Calculations on Ta3WMo4 (P4/mmm) with DFT (r2SCAN) yield a Bader volume averaged over Ta sites of 15.3 Å³, a Bader volume averaged over W sites of 17.0 Å³ and a Bader volume averaged over Mo sites of 17.1 Å³.
Calculations on Zn3Ir2RhZr3 (No. 189) with DFT (r2SCAN) yield a Rh–Zn nearest-neighbor distance of 2.59 angstrom, an Ir–Zn nearest-neighbor distance of 2.69 angstrom and a Zr–Ir nearest-neighbor distance of 2.79 angstrom.
Calculations on AgTa2F12 (P-1) with r2SCAN+rVV10 yield a hole effective mass along a of 14 m_e.
With DFT (r2SCAN), we obtain for LaBaN4 (No. 5) a bulk resistivity times mean free path along the axis where the product is largest of 39.6 ×10⁻¹⁶ Ω m².
With DFT (r2SCAN), we obtain for Dy2Fe3Si5 (P4/mnc) a Bader volume averaged over Dy sites of 15.1 Å³, a Bader volume averaged over Fe sites of 12.7 Å³ and a Bader volume averaged over Si sites of 15.4 Å³.
With r2SCAN+rVV10, we obtain for TiNiK2Se4 (No. 15) a Bader volume averaged over K sites of 22.9 Å³, a Bader volume averaged over Ni sites of 14.2 Å³, a Bader volume averaged over Ti sites of 10.7 Å³ and a Bader volume averaged over Se sites of 38.8 Å³.
Calculations on YSr2Se3 (No. 164) with r2SCAN+rVV10 (remark: metallic, and in good metals electrons carry most of the heat) yield a B/G of 1.57, a P-wave velocity V_P of 4.64 km/s, a shear-wave speed c_s of 2.73 km/s, a Debye velocity of 3.02 km/s, a Debye temperature T_D of 298 K and a κ_ph,min of 0.62 W m⁻¹ K⁻¹.
Calculations on Li2KRbTe2 (No. 99) with r2SCAN+SOC yield a spin-splitting energy ΔE (VB) of 0.00 meV and a spin splitting of the conduction band of 0.00 meV.
Calculations on ZnTl4Br6 (No. 128) with r2SCAN+rVV10 yield a mean Bader charge on thallium atoms of 0.67 e, a mean Bader charge on zinc atoms of 1.06 e and a mean Bader charge on bromine atoms of -0.63 e.
With DFT (r2SCAN), we obtain for Zr6RuN (P-1) a real part of the dielectric constant at a wavelength of 633 nm of 3.1 and an imaginary permittivity ε″ at 633 nm of 24.
With DFT (r2SCAN), we obtain for Ca2C2I (No. 2) a CIELAB lightness of 40, a color coordinate a* of 1, a b* value of -2 and a chroma C* of 2.
Calculations on Cu4SiP10 (R3m) with DFT (r2SCAN) yield a Drude plasma frequency of 1.23 eV, a root mean square (RMS) electron velocity on the Fermi surface of 5.07 ×10⁵ m/s, a ρλ of 172 ×10⁻¹⁶ Ω m², a lowest plasma frequency ω_p of 1.18 eV, an ω_p,max of 1.34 eV and a product of resistivity and electron mean free path along the most favourable axis of 169 ×10⁻¹⁶ Ω m².
Calculations on GeO2N (Pm) with r2SCAN+rVV10 yield a C46 of 1.0 GPa.
With r2SCAN+rVV10, we obtain for Mn2CuTe4 (No. 227) a partial DOS of Cu 3d states at E_F per eV and Cu atom of 0.18, a partial DOS of Mn 3d states at E_F per eV and Mn atom of 0.22, a partial DOS of Te 5s states at E_F per eV and Te atom of 0.013 and a partial DOS of Te 5p states at E_F per eV and Te atom of 0.49.
Calculations on AuBa6P3 (No. 11) with r2SCAN+rVV10 shifted to the HSE06 gap yield a refractive index in the long-wavelength limit of 4.91, an electronic dielectric constant of 24.1, an index of refraction at 589 nm of 3.01, a birefringence in the long-wavelength limit of 2.106, a Δn at 589 nm of 0.603 and an E_onset (direct absorption, α = 1/μm) of 0.31 eV.
With DFT (r2SCAN), we obtain for Rh2NiTa2 (No. 36) a partial DOS of Ta 5d states at E_F per eV and Ta atom of 0.48, a partial DOS of Ni 3d states at E_F per eV and Ni atom of 0.23 and a partial DOS of Rh 4d states at E_F per eV and Rh atom of 0.30.